Computed values

Task: estimate the HSE06 result for an O vacancy with added NH near the a-SiO2/a-InGaZnO4 interface (at a depth of 0.8 Å in amorphous InGaZnO4 from interface 1) (remark: one site in one model; a metastable level; this method missed its lab check).
Answer: +1/0 trap level above the valence band edge of amorphous InGaZnO4 0.99 eV

Task: estimate the TASK result for O interstitial near the amorphous Al2O3/amorphous InGaZnO4 interface (0.8 Å into the amorphous InGaZnO4 from interface 1, bonded to 1 O at charge +2, bonded to 1 Al + 1 Ga + 1 Zn at charge -2) (remark: one site in one model; the glass itself may hold the carrier; includes a wider rearrangement of the stack; the defect moves or rebonds away from this site; not converged with the cell's size; the same calculation in HSE06 missed its lab check).
Answer: +1/-2 trap level above the valence band edge of amorphous InGaZnO4 0.38 eV